First-principles data

When a 2D slab of CrSiTe3 (#148) (2 layers) is calculated with LDA, the largest spin moment on one atom is 2.850 μB. When a sheet of 4H-SnS2 (P63mc) (2 layers) is calculated with PBE+D3(BJ), the ionization potential is 6.70 eV. In the lab, SnS2 (P-3m1) shows an ionisation energy of 6.44 eV (single crystal, 300 K, slight surface contamination, possible band bending, XPS). When V_Si⁰ in ordered MgSn0.5Si0.5N2 (#82) (32-atom cell) is calculated with PBE, the net spin moment of the cell is 4.001 μB. We ran PBEsol on Cu2AgNi (#99) and found that its elastic constant C13 is 155.2 GPa, its elastic constant C33 is 171.0 GPa, its elastic constant C44 is 93.60 GPa, its Poisson's ratio (Hill average) is 0.370, its longitudinal speed of sound in a polycrystal is 4.761 km/s and its transverse speed of sound in a polycrystal is 2.159 km/s.